Simulation summary

We ran TM on InZnVF₆ (P312) (ferromagnetic) and found that its maximum local spin moment is 1.873 μ_B.

We ran DFT-PBEsol on weberite-type Gd₃NbO₇ (C222₁) (5 GPa) and found that its maximum local spin moment is 6.774 μ_B.

When SrMnWO₆ (P312) is calculated with LAK, the maximum local spin moment is 2.896 μ_B.

When NiCN2 (Cmcm) is calculated with MS1, the maximum local spin moment is 1.545 μ_B.